Simulation summary

reaction Ir(CH2CHCHCH2)(Cp)* + O* → Ir(Cp)* + CH2CHCHCH2O* on Ir(211)
functional: harmonic transition-state theory on r2SCAN+rVV10//rev-vdW-DF2
remark: the same calculation in rev-vdW-DF2 missed its lab check on barriers; the barrier may be far too high, as the path may not begin at the reactant's lowest pose; only an estimate, as no saddle converged
log10 of the forward rate constant in s⁻¹ (200 °C, per site at unit coverages): -11.8
log10 of the forward rate constant in s⁻¹ (300 °C, per site at unit coverages): -7.1
log10 of the forward rate constant in s⁻¹ (400 °C, per site at unit coverages): -3.9
log10 of the backward rate constant in s⁻¹ (300 °C, per site at unit coverages): -15.7

bond-breaking step that turns adsorbed CH3CH2CH3 into adsorbed CH3CH2CH2 plus hydrogen adatom on Co/Si-terminated CoSi(100)
functional: harmonic transition-state theory on RPBE//rev-vdW-DF2
remark: the reactant is unbound in this method, so this means little
log10 of the forward rate constant in s⁻¹ (200 °C): 3.2
log10 of the forward rate constant in s⁻¹ (300 °C): 4.7
log10 of the forward rate constant in s⁻¹ (400 °C): 5.7

reaction Ti(N(CH3)2)2NCl* → Ti(N(CH3)2)2Cl* + N* on N/Ti-terminated TiN(100)
functional: harmonic transition-state theory on rev-vdW-DF2
remark: this method missed its lab check on barriers
log10 of the forward rate constant in s⁻¹ (200 °C): -17.0
log10 of the forward rate constant in s⁻¹ (300 °C): -11.7
log10 of the forward rate constant in s⁻¹ (400 °C): -7.9
log10 of the backward rate constant in s⁻¹ (300 °C, per site at unit coverages): 10.6

elementary step CH3CH(CH)NC(CH3)O* + * → CH3CH(C)NC(CH3)O* + H* on Co(0001)
functional: harmonic transition-state theory on optB88-vdW//rev-vdW-DF2
remark: the same calculation in rev-vdW-DF2 missed its lab check on barriers
log10 of the forward rate constant in s⁻¹ (200 °C): 9.4
log10 of the forward rate constant in s⁻¹ (300 °C): 10.1
log10 of the forward rate constant in s⁻¹ (400 °C): 10.6
log10 of the backward rate constant in s⁻¹ (300 °C, per site at unit coverages): 8.7

reaction Mo(Cp)* + O* → Mo(cyclo[CCHCHCHCH])* + OH* on Mo(111)
functional: harmonic transition-state theory on rev-vdW-DF2
remark: this method missed its lab check on barriers
log10 of the forward rate constant in s⁻¹ (200 °C, per site at unit coverages): -1.2
log10 of the forward rate constant in s⁻¹ (300 °C, per site at unit coverages): 1.2
log10 of the forward rate constant in s⁻¹ (400 °C, per site at unit coverages): 2.9
log10 of the backward rate constant in s⁻¹ (300 °C, per site at unit coverages): 8.4

the reaction cyclo[CH2CH2CH2CH2CHCH]* → cyclo[CH2CH2CH2CHCHCH]* + H* on Si-terminated C49-TiSi2(021) (axes a < c < b)
functional: harmonic transition-state theory on RPBE//rev-vdW-DF2
log10 of the forward rate constant in s⁻¹ (200 °C): 2.0
log10 of the forward rate constant in s⁻¹ (300 °C): 4.0
log10 of the forward rate constant in s⁻¹ (400 °C): 5.5
log10 of the reaction probability per collision from the gas (300 °C): -13.6

the reaction Al(CH3)2Cl* → Al(CH3)Cl* + CH3* on Rh(111)
functional: harmonic transition-state theory on RPBE//rev-vdW-DF2
remark: it probably has a faster way to split
log10 of the forward rate constant in s⁻¹ (200 °C): 12.1
log10 of the forward rate constant in s⁻¹ (300 °C): 12.1
log10 of the forward rate constant in s⁻¹ (400 °C): 12.2
log10 of the backward rate constant in s⁻¹ (300 °C, per site at unit coverages): 9.2
log10 of the reaction probability per collision from the gas (300 °C): -0.6

TiSi(210) surface reaction SiHBr3* → SiBr3* + H* (Si-terminated slab, cell edges b < c < a)
functional: harmonic transition-state theory on RPBE//rev-vdW-DF2
remark: it probably has a faster way to split
log10 of the forward rate constant in s⁻¹ (200 °C): 12.6
log10 of the forward rate constant in s⁻¹ (300 °C): 12.6
log10 of the forward rate constant in s⁻¹ (400 °C): 12.6
log10 of the backward rate constant in s⁻¹ (300 °C, per site at unit coverages): 9.1
log10 of the reaction probability per collision from the gas (300 °C): -0.7

the reaction HCl* + O* → OH* + Cl* on Al-terminated RuAl(100)
functional: harmonic transition-state theory on rev-vdW-DF2
remark: this method missed its lab check on barriers
log10 of the forward rate constant in s⁻¹ (200 °C, per site at unit coverages): 11.8
log10 of the forward rate constant in s⁻¹ (300 °C, per site at unit coverages): 12.0
log10 of the forward rate constant in s⁻¹ (400 °C, per site at unit coverages): 12.2
log10 of the backward rate constant in s⁻¹ (300 °C, per site at unit coverages): -2.8

elementary step CH3C(CH)NC* + * → CH3C(C)NC* + H* on Ni(111)
functional: harmonic transition-state theory on RPBE//rev-vdW-DF2
log10 of the forward rate constant in s⁻¹ (200 °C): 9.8
log10 of the forward rate constant in s⁻¹ (300 °C): 10.3
log10 of the forward rate constant in s⁻¹ (400 °C): 10.8
log10 of the backward rate constant in s⁻¹ (300 °C, per site at unit coverages): 8.2

splitting of SiH2OC(CH3)(CHC(CH3)(O))* on Ru(0001) into co-product adsorbates acetylacetonate (acac*) and SiH2*, acac: acetylacetonate
functional: harmonic transition-state theory on optB88-vdW//rev-vdW-DF2
remark: the same calculation in rev-vdW-DF2 missed its lab check on barriers
log10 of the forward rate constant in s⁻¹ (200 °C): 7.8
log10 of the forward rate constant in s⁻¹ (300 °C): 8.9
log10 of the forward rate constant in s⁻¹ (400 °C): 9.6
log10 of the backward rate constant in s⁻¹ (300 °C, per site at unit coverages): 8.7

reaction NbCp(CO)3* → Nb(CO)3* + (Cp)* on Si-terminated NbSi2(10-12)
functional: harmonic transition-state theory on optB88-vdW//rev-vdW-DF2
remark: the same calculation in rev-vdW-DF2 missed its lab check on barriers; the surface itself rearranges; the saddle has no imaginary mode on a rigid slab; the barrier may be too low, as DFT didn't follow the whole path; the barrier may be far too high, as the path may not begin at the reactant's lowest pose; DFT didn't follow the whole path
log10 of the forward rate constant in s⁻¹ (200 °C): -3.3
log10 of the forward rate constant in s⁻¹ (300 °C): -0.4
log10 of the forward rate constant in s⁻¹ (400 °C): 1.6